Calculated properties

With r²SCAN, we obtain for GaAs in F-43m (in shear on (001) along [110], other stresses relaxed) a shear component of the Cauchy stress at an imposed shear strain of 21% of 10.3 GPa, a shear component of the Cauchy stress at an imposed shear strain of 24.5% of 11.2 GPa, a shear component of the Cauchy stress at an imposed shear strain of 28% of 11.6 GPa, a shear component of the Cauchy stress at an imposed shear strain of 31.5% of 11.5 GPa and a shear component of the Cauchy stress at an imposed shear strain of 35% of 8.72 GPa.

With ωB97M-V//ωB97X-D3(BJ), we obtain for the reactant complex of the gas-phase abstraction Ru(cymene)(chd) + H → Ru(cyclo[C(CH(CH2)(CH3))CHCHC(CH3)CHCH])(chd) + H2 (doublet; chd: 1,3-cyclohexadiene, cymene: p-cymene) (remark: not checked against measurements) a 298 K enthalpy referenced to the isolated reactants of -78.8 kJ mol⁻¹.